DFT (r2SCAN) predicts that the neutral Si self-interstitial in rhombohedral BaAu6Si8 (barium gold silicide) in R-3, no. 148 (30-atom cell) has a DOS near E_F (about ±0.4 eV) of 0.295 states/eV per atom. DFT (r2SCAN) gives cubic AgRa2ReS6 (silver radium rhenium sulfide) in Fm-3m, no. 225 a DOS near E_F (about ±0.4 eV) of 0.728 states/eV per atom. DFT (r2SCAN) predicts that a neutral Cu antisite on the Nb site in tetragonal Nb-Mo-Cu compound Nb2MoCu in P4/mmm, no. 123 (32-atom cell) has an average outward displacement of the defect's nearest neighbors of -0.038 Å and a greatest distance moved by any host atom of 0.081 Å. HISS predicts that Ba2SrFeSn2O9 in P3m1 has a DOS near E_F (about ±0.4 eV) of 0.075 states/eV per atom, a spin polarization P close to the Fermi level of 99.98 % and a largest on-site spin moment of 3.875 μ_B. DFT (r2SCAN) gives P substituting for S (site 2 of 2) in a sheet of NiCuS4 (1 in 24) a lattice constant a of 5.300 Å, a b-axis length of 10.53 Å, a thickness between the outermost atoms of 2.211 Å, an average distance from the dopant site to its 3 nearest neighbors of 2.138 Å and a relative variation of the area per atom of 0.707 %. hybrid DFT (HSE06) predicts that Se incorporated on the As sublattice (site 2 of 2) in orthorhombic In8P5As2Sb in Amm2, no. 38 (25% Se) has a computed widest gap in the density of states around E_F of 0.578 eV and a computed HOMO-LUMO gap of 0.000 eV. optB88-vdW gives PdSeO3 in C2/m a computed lowest direct bandgap of 0.669 eV. DFT (r2SCAN) gives the cubic Rh-Co-Al compound Rh2CoAl (110) surface in Fm-3m, no. 225 (6.3 Å film) a ⟨d_NN⟩ of 2.528 Å, a slab thickness between the outermost nuclei of 4.260 Å and a smallest interatomic separation of 2.486 Å. r2SCAN+rVV10 gives a neutral F vacancy in Mn2SnF6 in P-31m (27-atom cell, from the pure elements) a ΔE_f of 5.2 eV. hybrid DFT (HSE06) gives the (110) surface of KO in Cmce (4.8 Å film) a ⟨d_NN⟩ of 2.018 Å, a slab thickness between the outermost nuclei of 3.155 Å and a smallest interatomic separation of 1.487 Å. hybrid DFT (HSE06) gives Se incorporated on the O sublattice (next to 2 Cu) in orthorhombic Sr2CuO3 (strontium copper oxide) in Immm, no. 71 (1 in 15) a DOS near E_F (about ±0.4 eV) of 0.110 states/eV per atom. DFT (r2SCAN) gives a thin film exposing the (11-20) face of GdB2 (gadolinium boride) (about 8 Å thick, with Y for the outermost Gd) a DOS near E_F (about ±0.2 eV) of 0.375 states/eV per atom, a spin polarization P close to the Fermi level of -26.45 % and a largest on-site spin moment of 7.128 μ_B. hybrid DFT (HSE06) gives the orthorhombic Lu-Ni compound LuNi (010) surface in Pnma, no. 62 (8.0 Å film) (remark: doubtful: it includes the strain energy of another functional's geometry) a surface energy per unit area of 1.4 J/m2. DFT-LDA gives the oP10-CrB4 (001) surface (8.5 Å film) a computed VBM–CBM gap of 0.0 eV. DFT (PBEsol) gives the rhombohedral Ca-Pd-Ag-Zn compound CaPdAgZn (11-20) surface in R3m, no. 160 (6.6 Å film) a DOS near E_F (about ±0.2 eV) of 0.388 states/eV per atom. HISS predicts that the (001) surface of Sc2CuSe in Cmcm (11.6 Å film) has a computed VBM–CBM gap of 0.0 eV. hybrid DFT (HSE06) predicts that the (010) surface of In2GaP2Sb in Imm2 (12.5 Å film) has a ⟨d_NN⟩ of 2.475 Å, a slab thickness between the outermost nuclei of 10.73 Å and a smallest interatomic separation of 2.370 Å. DFT (r2SCAN) gives CsAgBr3 in I4/mmm a formation energy of -1.2 eV/atom. vdW-DF3-opt1 gives the rhombohedral Ga4InPAs4 (11-20) surface in R3m, no. 160 (8.1 Å film) an IP of 5.2 eV. GAM predicts that La substituting for Ba in Ba2PdCuAl6 in R-3m (1 in 8) has a DOS near E_F (about ±0.4 eV) of 0.373 states/eV per atom. PET-OMat-S (machine-learned potential) predicts that Re incorporated on the Nb sublattice in A15 Nb3Ge in Pm-3n, no. 223 (1 in 24) has a substitution energy E_sub of 0.1 eV. DFT (PBEsol) gives monoclinic Sc6BiSe3 (scandium bismuth selenide) in P2_1/m, no. 11 a computed VBM–CBM gap of 0.0 eV. DFT (PBEsol) gives a neutral Mn antisite on the Sc site in tetragonal Sc-Mn-Pt compound Sc2MnPt9 in P4/mmm, no. 123 (24-atom cell) a DOS near E_F (about ±0.4 eV) of 0.738 states/eV per atom, a spin polarization P close to the Fermi level of 23.78 %, a net μ_spin per cell of 11.87 μ_B and a largest on-site spin moment of 3.788 μ_B. DFT (r2SCAN) predicts that Ti incorporated on the Hf sublattice (6-fold site) in Ti2Ni-type RhHf2 (1 in 16) has a DOS near E_F (about ±0.4 eV) of 0.845 states/eV per atom.